Relaxed structures from a DFT study of Ga on Si's site at the C core of the 30° Shockley partial in SiC (F-43m)

They can include metastable forms and reference structures, such as a clean host or a free molecule. Learned potentials proposed many of the starting structures, and made any amorphous part.

The defect in the dipole's cell (C288GaSi287, charge -1), relaxed in r2SCAN:
576
Lattice="16.4965 -15.1155 0.7512 15.6266 15.1155 -0.6638 0 0 12.3218" pbc="T T T"
C 9.607 7.235 -0.277
Si 20.34 5.346 -0.166
C 20.321 7.223 -0.17
Si 11.404 7.854 -0.192
Si 22.092 7.86 -0.225
C 11.424 9.75 -0.169
C 16.853 2.196 -0.058
Si 18.615 2.83 -0.081
C 13.221 4.709 -0.147
C 18.572 4.713 -0.124
Si 14.999 5.334 -0.124
C 14.986 7.222 -0.133
Si 16.765 7.849 -0.128
C 16.77 9.735 -0.101
Si 13.22 10.37 -0.107
Si 18.548 10.361 -0.119
C 18.566 12.245 -0.065
Si 11.649 0.286 0.042
C 13.268 12.262 -0.035
Si 15.068 12.898 -0.015
Si 9.995 -2.255 0.245
Si 20.632 -2.187 0.177
C 10.004 -0.412 0.189
C 22.519 -5.329 0.315
C 24.322 -2.758 0.332
Si 8.253 -4.815 0.374
Si 24.315 -4.68 0.385
C 8.275 -3.002 0.379
C 6.462 -5.396 0.458
Si 4.706 -2.232 0.554
Si 26.15 -2.173 0.653
C 4.71 -0.336 0.683
C 31.681 -0.322 0.847
Si 3.036 0.32 0.757
Si 29.929 0.317 0.899
C 3.231 2.213 0.917
C 26.304 -0.285 0.956
Si 5.059 2.818 0.974
Si 26.524 2.894 1.138
C 5.096 4.715 1.058
C 26.545 4.764 1.171
Si 6.903 5.324 1.184
Si 8.707 7.874 1.237
C 7.35 -0.514 1.296
C 8.779 2.14 1.299
C 24.752 2.348 1.258
C 10.521 4.7 1.321
Si 22.994 5.388 1.288
C 22.983 7.253 1.298
Si 10.556 2.8 1.369
Si 21.271 2.846 1.401
C 15.902 4.709 1.425
C 21.235 4.727 1.366
Si 12.309 5.329 1.376
Si 17.675 5.338 1.416
C 12.303 7.224 1.362
C 17.657 7.222 1.408
Si 14.09 7.849 1.404
Si 19.432 7.849 1.381
C 14.105 9.741 1.433
C 19.429 9.728 1.403
Si 15.891 10.368 1.449
C 23.088 -0.308 1.49
Si 19.6 0.32 1.549
C 14.179 2.194 1.467
C 19.516 2.205 1.464
Si 15.947 2.823 1.47
C 15.931 12.258 1.513
Si 17.719 12.894 1.502
C 12.54 -0.328 1.621
C 17.847 -0.318 1.58
Si 8.999 0.251 1.564
Si 14.281 0.307 1.581
Si 24.728 0.529 1.592
C 14.401 -12.903 1.694
Si 16.185 -12.273 1.673
C 16.231 -10.382 1.732
Si 18.019 -9.755 1.742
Si 16.22 -4.719 1.737
C 16.175 -2.835 1.686
Si 12.609 -2.211 1.707
Si 17.942 -2.203 1.681
Si 12.691 -9.737 1.78
C 12.692 -7.859 1.798
C 18.032 -7.864 1.764
Si 14.465 -7.232 1.765
Si 19.82 -7.238 1.798
C 14.447 -5.349 1.752
C 19.811 -5.346 1.779
Si 10.891 -4.741 1.823
Si 21.598 -4.71 1.827
C 10.863 -2.873 1.793
C 21.557 -2.821 1.762
Si 23.334 -2.157 1.784
C 23.413 -7.878 1.917
Si 9.136 -7.249 1.9
C 9.126 -5.387 1.916
Si 7.36 -2.308 1.86
C 25.219 -5.327 1.962
Si 5.576 -4.764 2.013
C 5.586 -2.897 2.045
Si 27.026 -4.726 2.111
Si 5.79 0.266 2.132
C 27.066 -2.833 2.188
Si 28.884 -2.216 2.264
C 2.178 -0.326 2.289
Si 0.437 0.315 2.333
C 29.029 -0.322 2.418
Si 27.297 0.324 2.505
C 5.982 2.152 2.507
C 27.378 2.224 2.647
Si 25.662 5.385 2.734
Si 7.816 2.738 2.765
Si 23.891 2.948 2.826
C 7.81 4.664 2.759
C 23.877 4.799 2.817
Si 9.604 5.316 2.833
C 9.606 7.229 2.804
C 22.164 2.225 2.941
C 13.217 4.705 2.934
Si 20.342 5.349 2.914
C 14.986 7.222 2.947
C 20.324 7.229 2.91
Si 11.402 7.852 2.889
Si 22.095 7.867 2.855
C 11.42 9.751 2.912
Si 22.224 0.333 3.04
C 11.479 2.18 2.958
C 16.857 2.197 3.021
Si 13.261 2.814 2.984
Si 18.618 2.831 2.998
C 18.574 4.715 2.955
Si 14.999 5.333 2.957
Si 16.768 7.85 2.953
C 16.776 9.739 2.979
Si 13.216 10.37 2.975
Si 18.558 10.367 2.96
C 13.258 12.263 3.049
C 18.598 12.257 3.013
C 15.199 -0.322 3.126
C 20.487 -0.309 3.117
Si 11.581 0.294 3.125
Si 16.947 0.311 3.108
Si 15.057 12.897 3.068
C 17.056 -12.904 3.204
Si 18.855 -12.275 3.215
C 13.516 -2.844 3.245
C 18.855 -2.832 3.247
Si 15.273 -2.206 3.214
C 9.788 -0.349 3.22
Si 13.529 -12.266 3.254
C 13.568 -10.378 3.304
C 18.903 -10.382 3.284
Si 20.702 -9.763 3.337
Si 15.347 -9.75 3.281
C 15.355 -7.862 3.302
Si 17.136 -7.235 3.301
C 11.791 -5.367 3.345
C 17.122 -5.347 3.286
Si 13.554 -4.725 3.294
Si 18.902 -4.719 3.302
Si 9.947 -2.223 3.316
Si 20.629 -2.193 3.262
C 10.033 -7.869 3.413
C 20.72 -7.863 3.353
Si 11.805 -7.239 3.353
Si 22.515 -7.236 3.428
C 22.521 -5.326 3.396
C 24.331 -2.748 3.409
C 6.456 -5.377 3.538
Si 8.221 -4.738 3.459
Si 24.317 -4.676 3.464
C 8.182 -2.829 3.466
Si 4.767 -2.243 3.63
Si 26.179 -2.185 3.731
C 4.936 -0.35 3.729
Si 3.143 0.302 3.815
C 31.651 -0.323 3.936
C 26.42 -0.317 4.048
Si 29.905 0.317 3.991
Si 24.774 0.527 3.957
C 3.257 2.199 3.99
Si 5.074 2.809 4.048
C 5.102 4.71 4.129
Si 26.538 2.901 4.224
C 24.781 2.341 4.343
C 26.551 4.769 4.253
Si 6.906 5.317 4.26
Si 8.707 7.872 4.316
C 8.748 2.126 4.405
C 10.516 4.692 4.405
C 21.234 4.729 4.446
Si 22.993 5.391 4.375
C 12.301 7.221 4.442
C 22.983 7.256 4.378
C 14.183 2.193 4.545
C 19.513 2.206 4.544
Si 10.549 2.791 4.462
Si 15.951 2.823 4.549
Si 21.267 2.848 4.484
C 15.904 4.71 4.504
Si 12.308 5.326 4.458
Si 17.677 5.338 4.496
C 17.657 7.222 4.488
Si 14.091 7.848 4.484
Si 19.432 7.849 4.462
C 14.106 9.74 4.511
C 19.428 9.727 4.487
Si 15.893 10.368 4.528
C 23.197 -0.272 4.596
Si 14.285 0.306 4.639
Si 19.59 0.321 4.639
C 15.935 12.259 4.587
Si 17.723 12.896 4.574
C 12.537 -0.331 4.66
C 17.842 -0.318 4.665
C 14.393 -12.903 4.776
Si 16.179 -12.271 4.755
C 16.228 -10.38 4.813
Si 18.016 -9.751 4.824
C 18.031 -7.86 4.845
Si 14.467 -7.232 4.848
C 14.449 -5.35 4.835
Si 16.221 -4.72 4.819
C 10.861 -2.864 4.837
C 16.176 -2.836 4.769
C 21.573 -2.806 4.841
Si 12.612 -2.215 4.771
Si 17.941 -2.202 4.764
Si 8.931 0.256 4.813
Si 12.695 -9.737 4.863
C 12.695 -7.86 4.882
Si 19.821 -7.234 4.879
C 19.815 -5.34 4.859
Si 10.892 -4.741 4.885
Si 21.603 -4.701 4.907
Si 23.363 -2.139 4.871
C 23.414 -7.884 4.993
Si 9.137 -7.25 4.962
C 9.128 -5.387 4.961
C 25.218 -5.328 5.042
Si 5.575 -4.768 5.105
Si 7.34 -2.298 5.11
Si 27.023 -4.728 5.196
C 5.577 -2.902 5.156
C 27.06 -2.834 5.282
C 2.199 -0.323 5.33
Si 28.877 -2.21 5.353
Si 0.449 0.315 5.388
Si 5.72 0.29 5.375
C 29.004 -0.316 5.522
Si 27.25 0.336 5.606
C 5.954 2.179 5.603
C 7.34 -0.49 5.682
C 27.377 2.229 5.734
C 7.805 4.676 5.84
Si 25.657 5.388 5.814
Si 7.801 2.757 5.866
Si 23.896 2.907 5.895
C 23.881 4.778 5.892
Si 9.603 5.321 5.917
C 9.607 7.231 5.884
Si 22.093 7.861 5.936
C 11.501 2.185 6.036
C 22.161 2.226 6.016
C 13.223 4.71 6.015
C 18.573 4.714 6.036
Si 15.002 5.336 6.037
Si 20.341 5.348 5.995
C 14.987 7.224 6.028
C 20.322 7.225 5.991
Si 11.404 7.852 5.97
Si 16.767 7.85 6.033
C 11.423 9.749 5.992
Si 18.55 10.363 6.042
Si 22.258 0.345 6.103
C 16.855 2.197 6.103
Si 13.271 2.822 6.064
Si 18.617 2.831 6.08
C 16.772 9.736 6.059
Si 13.22 10.37 6.054
C 18.57 12.247 6.095
C 13.268 12.262 6.126
Si 15.068 12.897 6.146
C 15.183 -0.32 6.204
C 20.504 -0.302 6.181
Si 11.67 0.296 6.192
Si 16.938 0.311 6.188
C 17.061 -12.904 6.278
Si 13.528 -12.267 6.339
Si 18.86 -12.276 6.289
C 13.506 -2.84 6.323
C 18.859 -2.829 6.326
Si 15.267 -2.205 6.294
Si 20.632 -2.186 6.338
C 9.977 -0.365 6.252
C 13.568 -10.378 6.387
C 18.906 -10.383 6.358
Si 20.704 -9.766 6.413
Si 15.347 -9.75 6.364
C 15.357 -7.863 6.384
C 20.721 -7.866 6.431
Si 11.8 -7.234 6.431
Si 17.137 -7.234 6.382
C 11.782 -5.359 6.422
C 17.123 -5.347 6.367
Si 13.549 -4.722 6.374
Si 18.903 -4.717 6.382
Si 9.994 -2.252 6.39
C 10.025 -7.855 6.494
Si 22.515 -7.237 6.505
C 22.519 -5.328 6.475
Si 8.256 -4.813 6.533
Si 24.314 -4.679 6.545
C 8.276 -2.994 6.53
C 24.321 -2.758 6.493
C 6.464 -5.392 6.618
Si 4.71 -2.232 6.716
Si 26.149 -2.173 6.814
C 4.737 -0.336 6.83
Si 3.051 0.319 6.912
C 31.682 -0.322 7.01
C 26.303 -0.285 7.117
Si 29.929 0.317 7.06
C 3.236 2.212 7.076
Si 5.061 2.822 7.137
C 5.097 4.718 7.215
Si 26.524 2.894 7.299
C 26.546 4.765 7.332
Si 6.904 5.33 7.341
C 7.373 -0.498 7.419
C 24.752 2.348 7.419
Si 22.995 5.389 7.449
Si 8.707 7.876 7.397
C 8.784 2.148 7.463
Si 10.563 2.807 7.538
C 10.525 4.705 7.482
C 21.236 4.729 7.526
Si 12.312 5.333 7.539
C 12.305 7.227 7.523
C 22.984 7.255 7.458
Si 19.434 7.852 7.542
C 14.183 2.196 7.628
C 19.516 2.206 7.625
Si 15.95 2.825 7.631
Si 21.271 2.847 7.562
C 15.904 4.711 7.585
Si 17.677 5.34 7.577
C 17.659 7.223 7.569
Si 14.092 7.851 7.565
C 14.106 9.742 7.593
C 19.432 9.731 7.564
Si 15.893 10.369 7.611
C 17.846 -0.317 7.742
C 23.088 -0.308 7.651
Si 9.02 0.261 7.718
Si 14.285 0.308 7.734
Si 19.6 0.321 7.71
C 15.934 12.259 7.673
Si 17.723 12.895 7.663
Si 16.186 -12.273 7.835
C 16.175 -2.834 7.847
Si 17.942 -2.202 7.843
C 12.543 -0.326 7.763
Si 24.728 0.529 7.754
C 14.401 -12.903 7.856
C 16.231 -10.382 7.893
Si 18.019 -9.755 7.904
Si 12.691 -9.737 7.942
C 18.032 -7.864 7.925
Si 14.466 -7.231 7.927
C 14.448 -5.349 7.914
C 19.811 -5.345 7.94
Si 16.22 -4.719 7.898
C 10.864 -2.869 7.934
C 21.557 -2.82 7.923
Si 12.611 -2.211 7.862
Si 23.334 -2.157 7.945
C 12.692 -7.859 7.96
Si 19.82 -7.238 7.959
Si 10.892 -4.737 7.975
Si 21.598 -4.71 7.987
Si 7.365 -2.296 8.013
C 23.413 -7.875 8.071
Si 9.136 -7.244 8.061
C 9.126 -5.379 8.076
C 25.22 -5.326 8.122
Si 5.579 -4.76 8.175
C 5.592 -2.891 8.204
Si 27.026 -4.725 8.271
C 27.066 -2.832 8.349
Si 5.809 0.279 8.285
Si 28.884 -2.216 8.425
C 2.191 -0.326 8.445
Si 0.445 0.315 8.492
C 29.03 -0.322 8.578
Si 27.297 0.324 8.666
C 5.989 2.162 8.664
C 27.378 2.225 8.808
Si 7.826 2.77 8.934
C 7.807 4.691 8.905
Si 25.661 5.387 8.895
Si 23.89 2.949 8.987
C 23.877 4.8 8.978
Si 9.606 5.327 8.995
C 9.609 7.237 8.963
Si 22.096 7.87 9.015
C 11.484 2.187 9.117
C 22.164 2.225 9.102
Si 13.26 2.817 9.147
C 13.221 4.709 9.095
C 18.574 4.715 9.116
Si 15.001 5.335 9.118
Si 20.342 5.35 9.075
C 14.988 7.224 9.108
C 20.324 7.23 9.071
Si 11.404 7.857 9.05
Si 16.769 7.851 9.114
C 16.778 9.74 9.139
C 11.421 9.754 9.073
Si 13.217 10.372 9.136
Si 18.56 10.367 9.122
Si 22.223 0.333 9.201
C 16.856 2.198 9.183
Si 18.617 2.831 9.16
C 13.26 12.264 9.209
C 18.6 12.258 9.173
Si 15.059 12.897 9.228
C 9.852 -0.366 9.276
C 15.193 -0.32 9.286
C 20.487 -0.309 9.278
Si 11.586 0.295 9.272
Si 16.943 0.312 9.268
C 17.059 -12.904 9.364
Si 13.53 -12.266 9.415
Si 18.858 -12.276 9.376
C 18.906 -10.383 9.444
Si 15.347 -9.749 9.443
C 17.121 -5.347 9.448
C 13.513 -2.841 9.405
C 18.855 -2.831 9.408
Si 15.27 -2.205 9.375
Si 20.628 -2.193 9.424
C 13.568 -10.377 9.466
Si 20.704 -9.763 9.498
C 15.356 -7.862 9.463
C 20.721 -7.863 9.513
Si 11.803 -7.234 9.512
Si 17.136 -7.234 9.462
C 11.788 -5.361 9.503
Si 13.552 -4.721 9.454
Si 18.902 -4.719 9.463
Si 9.95 -2.204 9.463
C 10.033 -7.866 9.574
Si 22.517 -7.235 9.587
C 22.521 -5.325 9.556
Si 8.22 -4.722 9.622
Si 24.318 -4.675 9.625
C 8.18 -2.807 9.627
C 24.331 -2.747 9.57
C 6.457 -5.374 9.699
Si 4.773 -2.244 9.794
Si 26.18 -2.185 9.891
C 4.953 -0.35 9.887
Si 3.154 0.302 9.976
C 31.654 -0.323 10.094
Si 24.774 0.528 10.118
C 26.42 -0.317 10.209
Si 29.907 0.318 10.15
C 3.26 2.199 10.15
Si 5.077 2.808 10.21
C 5.104 4.711 10.289
Si 26.538 2.902 10.384
C 26.551 4.77 10.413
Si 6.908 5.324 10.419
C 8.734 2.239 10.525
C 24.781 2.342 10.504
Si 22.993 5.392 10.536
C 22.983 7.256 10.539
Si 8.708 7.876 10.477
Si 10.529 2.802 10.613
Si 21.267 2.847 10.645
C 10.524 4.709 10.564
C 21.234 4.729 10.607
Si 12.309 5.333 10.618
C 12.305 7.228 10.603
C 17.656 7.22 10.649
Si 19.43 7.847 10.623
Si 14.092 7.851 10.645
C 19.425 9.722 10.648
C 14.181 2.194 10.706
C 19.512 2.206 10.705
Si 15.948 2.823 10.71
C 15.903 4.709 10.666
Si 17.675 5.337 10.657
C 14.107 9.742 10.672
Si 15.894 10.369 10.689
C 15.935 12.259 10.747
Si 17.724 12.896 10.735
C 12.529 -0.329 10.823
C 17.838 -0.318 10.827
C 23.197 -0.272 10.757
Si 14.275 0.307 10.803
Si 19.588 0.321 10.8
C 14.394 -12.902 10.937
Si 16.181 -12.271 10.915
C 16.172 -2.834 10.93
Si 12.603 -2.21 10.932
Si 17.939 -2.202 10.925
C 16.229 -10.38 10.974
Si 18.017 -9.752 10.984
Si 12.694 -9.734 11.024
C 12.693 -7.856 11.042
C 18.032 -7.86 11.006
Si 14.466 -7.23 11.009
Si 19.822 -7.235 11.04
C 14.447 -5.348 10.996
C 19.815 -5.34 11.021
Si 10.888 -4.731 11.044
Si 16.219 -4.719 10.98
C 10.855 -2.858 10.995
C 21.574 -2.807 11.003
Si 23.363 -2.139 11.032
Ga 8.896 0.254 10.951
Si 9.136 -7.246 11.122
C 9.126 -5.383 11.121
Si 21.604 -4.702 11.068
C 23.415 -7.878 11.154
C 25.219 -5.326 11.203
Si 5.571 -4.772 11.266
C 5.569 -2.916 11.316
Si 7.328 -2.285 11.294
Si 27.024 -4.726 11.357
C 27.061 -2.832 11.443
Si 28.878 -2.21 11.514
C 2.199 -0.323 11.488
Si 0.45 0.315 11.547
Si 5.712 0.286 11.557
C 29.005 -0.315 11.682
Si 27.251 0.337 11.766
C 5.949 2.179 11.766
C 7.263 -0.536 11.941
C 27.378 2.23 11.894
Si 7.801 2.764 12.003
C 7.8 4.689 12.007
Si 25.656 5.389 11.974
Si 23.896 2.907 12.056
C 23.881 4.778 12.053
Si 9.601 5.323 12.074
C 11.488 2.181 12.193
C 22.161 2.226 12.177
Si 13.259 2.818 12.223
C 20.504 -0.303 12.342
Si 16.933 0.31 12.35
Si 22.257 0.344 12.264
C 17.061 -12.904 12.438
Si 18.861 -12.277 12.45
C 15.176 -0.32 12.368
Si 13.528 -12.267 12.499
C 13.568 -10.378 12.547
C 18.907 -10.384 12.519
Si 15.347 -9.75 12.524
C 15.357 -7.862 12.543
Si 17.137 -7.234 12.543
C 17.123 -5.347 12.528
Si 13.546 -4.719 12.535
Si 18.903 -4.717 12.543
C 13.501 -2.838 12.486
C 18.858 -2.83 12.486
Si 15.262 -2.205 12.456
Si 20.706 -9.768 12.574
C 20.722 -7.867 12.593
Si 11.798 -7.231 12.592
C 11.778 -5.354 12.584
C 10.024 -7.855 12.654
Si 22.516 -7.239 12.668
